| crystal | system | theory | magnetic moment within the Mg's atomic spheres (at 5.77 fs) [μB] | magnetic moment within the Mg's atomic spheres (at 11.7 fs) [μB] | magnetic moment within the Mg's atomic spheres (at 16.88 fs) [μB] | magnetic moment within the Mg's atomic spheres (at 23.71 fs) [μB] | magnetic moment within the Mg's atomic spheres (at 31.72 fs) [μB] | magnetic moment within the Mg's atomic spheres (at 39.74 fs) [μB] |
|---|---|---|---|---|---|---|---|---|
| initially bare MgO(100), then modified (O replaced by 2 Cl: 2.8 per nm²) | recoil ejection of Mg from the surface, kick along the outward normal to the Mg atom, which has 1 Mg-O and 3 Mg-Cl bonds to the surface and lies 0.40 Å below the highest atom, 1.41 nm² cell at 0 K, one trajectory after a recoil of 11.14 eV | r2SCAN molecular dynamics | 0.00 | 0.00 | 0.00 | 0.00 | 0.00 | 0.18 |